{"formula": "WF6 adsorbed on AlN(0001), with OH on three in four of the top Al atoms and H2O on the rest", "case": "coverage 1.00 per nm², intact", "xc": "r2SCAN+rVV10", "remark": "the slab has an unscreened polarization field; the surface is metastable, as it has a lower form; a bond of the surface opens", "shortest bond from adsorbate W to surface O [Å]": 1.83, "shortest hydrogen bond (O-H···F, from the surface's H to the acceptor) [Å]": 1.50, "largest change in W-F bond length on adsorption [Å]": 0.125}